## reaction Rh(CH2CHCH2)(CO)2* → Rh(CH2CHCH2)(CO)* + CO* on Si-terminated MnP-type RhSi(011) (axes b < a < c) precovered with 7.6 I per nm², simulation cell of 1.58 nm² in the surface plane
harmonic transition-state theory on RPBE//rev-vdW-DF2 results
remark: may be too fast, as any rise to the separated fragments isn't counted
log₁₀ of the reaction probability per gas-surface collision at 300 °C, without blocking by the layer: -17.3

## reaction Rh(C2H4)2(Cp)* → Rh(C2H4)2* + (Cp)* on Rh(211) precovered with 7.9 NH per nm², simulation cell of 1.78 nm² in the surface plane
harmonic transition-state theory on r2SCAN+rVV10//rev-vdW-DF2 results
remark: the same calculation in rev-vdW-DF2 missed its lab check on clean surfaces' barriers; any barrier to entering the layer is left out; the slab's lower magnetic state isn't used; may be too fast, as any rise to the separated fragments isn't counted
log₁₀ of the reaction probability per gas-surface collision at 300 °C, without blocking by the layer: -2.9

## SiH2Cl2* → SiH2Cl* + Cl* on O-precovered, Si-terminated tetragonal WSi2(112) (12.9 O/nm²), simulation cell of 1.24 nm² in the surface plane
harmonic transition-state theory on RPBE//rev-vdW-DF2 results
remark: the barrier may be too high, as the path starts above the reactants' lowest state; the surface itself rearranges; the layer rearranges into a higher form than its reference, and a lower one may exist; may include a further rebuilding of the surface
log₁₀ of the reaction probability per gas-surface collision at 300 °C, without blocking by the layer: -31.2

## NH3* → NH2* + H* on Ru(10-15) at a p-cymene precoverage of 0.6 nm⁻², 1.69 nm² cell, cymene: p-cymene
harmonic transition-state theory on optB88-vdW//rev-vdW-DF2 results
remark: the same calculation in rev-vdW-DF2 missed its lab check on clean surfaces' barriers; the barrier may be too high, as the path starts above the reactants' lowest state; the search may have missed a lower arrangement of the layer; any barrier to entering the layer is left out
log₁₀ of the reaction probability per gas-surface collision at 300 °C, without blocking by the layer: -0.1

## the reaction MoOCl3* → MoOCl2* + Cl* on Mo(110) precovered with 14.3 Al per nm², 1.12 nm² cell
harmonic transition-state theory on optB88-vdW//rev-vdW-DF2 results
remark: the same calculation in rev-vdW-DF2 missed its lab check on clean surfaces' barriers; may be too fast, as any rise to the separated fragments isn't counted
log10 of the reaction probability per incident gas molecule at 300 °C: 0.0

## the reaction Al(CH3)3* → Al(CH3)2* + CH3* on Al-terminated γ-TiAl(110) precovered with 4.4 N(CH3)2 per nm², 1.37 nm² cell
harmonic transition-state theory on optB88-vdW//rev-vdW-DF2 results
remark: the same calculation in rev-vdW-DF2 missed its lab check on clean surfaces' barriers; the saddle has no imaginary mode on a rigid slab; the layer rearranges into a higher form than its reference, and a lower one may exist
log₁₀ of the reaction probability per gas-surface collision at 300 °C, without blocking by the layer: -15.4

## surface reaction RuCl2(CO)3_ad → RuCl(CO)3_ad + Cl_ad on Al-terminated RuAl(100) in the presence of 13.0 coadsorbed H per nm², simulation cell of 1.07 nm² in the surface plane
harmonic transition-state theory on RPBE//rev-vdW-DF2 results
remark: the layer rearranges into a higher form than its reference, and a lower one may exist; any barrier to entering the layer is left out; may be too fast, as any rise to the separated fragments isn't counted
log₁₀ of the reaction probability per gas-surface collision at 300 °C, without blocking by the layer: 0.0

## SiH3Cl(ads) → SiH3(ads) + Cl(ads) on Si-terminated NiSi2(111), CO-precovered at 7.8 nm⁻², simulation cell of 1.15 nm² in the surface plane
harmonic transition-state theory on RPBE//rev-vdW-DF2 results
remark: the layer has a lower arrangement that the search missed; the surface itself rearranges; counts from the reactant's rearranged layer; the top may be too high, as its layer is in a higher form than the reactant's; the layer is metastable
log₁₀ of the reaction probability per gas-surface collision at 300 °C, without blocking by the layer: -16.6

## the reaction Ir(C2H4)2(acac)* → Ir(C2H4)2* + acac* on Ir(211) precovered with 1.6 acac per nm², 1.82 nm² cell, acac: acetylacetonate
harmonic transition-state theory on RPBE//rev-vdW-DF2 results
remark: the layer has a lower arrangement that the search missed; the layer rearranges into a higher form than its reference, and a lower one may exist; the search may have missed a lower arrangement of the layer; DFT didn't follow the whole path; may be too fast, as any rise to the separated fragments isn't counted
log₁₀ of the reaction probability per gas-surface collision at 300 °C, without blocking by the layer: -16.9

## reaction Al(C2H5)2(MeCp)* → Al(C2H5)2* + (MeCp)* on Al-terminated D023-ZrAl3(110)
harmonic transition-state theory on RPBE//rev-vdW-DF2 results
remark: a reactant or product has no intact minimum
log10 of the reaction probability per incident gas molecule at 300 °C: -9.9

## the reaction MoCl4* → MoCl3* + Cl* on Si-terminated Mo3Si(110) precovered with 14.8 H per nm², 1.35 nm² cell
harmonic transition-state theory on rev-vdW-DF2 results
remark: this method missed its lab check on clean surfaces' barriers; the saddle has no imaginary mode on a rigid slab; the layer rearranges into a higher form than its reference, and a lower one may exist; may be too fast, as any rise to the separated fragments isn't counted
log₁₀ of the reaction probability per gas-surface collision at 300 °C, without blocking by the layer: 0.0

## the reaction MoO2Br2* → MoO2Br* + Br* on Si-terminated tetragonal MoSi2(112) precovered with 4.0 N(CH3)2 per nm², 1.24 nm² cell
harmonic transition-state theory on rev-vdW-DF2 results
remark: this method missed its lab check on clean surfaces' barriers; the saddle has no imaginary mode on a rigid slab; the surface itself rearranges; any barrier to entering the layer is left out; may be too fast, as any rise to the separated fragments isn't counted
log₁₀ of the reaction probability per gas-surface collision at 300 °C, without blocking by the layer: 0.0

## the reaction AlI3* → AlI2* + I* on Al/Sc-terminated Al3Sc(111) precovered with 4.3 N(CH3)2 per nm², 1.16 nm² cell
harmonic transition-state theory on RPBE//rev-vdW-DF2 results
remark: the layer rearranges into a higher form than its reference, and a lower one may exist; any barrier to entering the layer is left out; may be too fast, as any rise to the separated fragments isn't counted
log₁₀ of the reaction probability per gas-surface collision at 300 °C, without blocking by the layer: -17.1

## reaction Ni(iPr-amd)2* → Ni(CH3CH(CH2)NC(CH3)NCH(CH3)CH3)(iPr-amd)* + H* on Al/Ni-terminated NiAl(110) precovered with 0.6 iPr-amd per nm², 1.64 nm² cell, iPr-amd: N,N'-diisopropylacetamidinate
harmonic transition-state theory on r2SCAN+rVV10//rev-vdW-DF2 results
remark: the same calculation in rev-vdW-DF2 missed its lab check on clean surfaces' barriers; any barrier to entering the layer is left out; may be too fast, as any rise to the separated fragments isn't counted
log₁₀ of the reaction probability per gas-surface collision at 300 °C, without blocking by the layer: 0.0

## reaction Co(acac)3* → Co(CH3C(O)CHC(CH2)O)(acac)2* + H* on Si-terminated CoSi2(111) precovered with 5.4 Cl per nm², 1.49 nm² cell, acac: acetylacetonate
harmonic transition-state theory on r2SCAN+rVV10//rev-vdW-DF2 results
remark: the same calculation in rev-vdW-DF2 missed its lab check on clean surfaces' barriers; any barrier to entering the layer is left out; may be too fast, as any rise to the separated fragments isn't counted
log₁₀ of the reaction probability per gas-surface collision at 300 °C, without blocking by the layer: -6.4

## surface reaction Nb(CH3)3Cl2_ad → Nb(CH3)3Cl_ad + Cl_ad on Si-terminated NbSi2(10-12) in the presence of 9.8 coadsorbed H per nm², simulation cell of 1.53 nm² in the surface plane
harmonic transition-state theory on RPBE//rev-vdW-DF2 results
remark: the saddle has no imaginary mode on a rigid slab; the surface itself rearranges; the layer rearranges into a higher form than its reference, and a lower one may exist; may be too fast, as any rise to the separated fragments isn't counted
log₁₀ of the reaction probability per gas-surface collision at 300 °C, without blocking by the layer: -22.9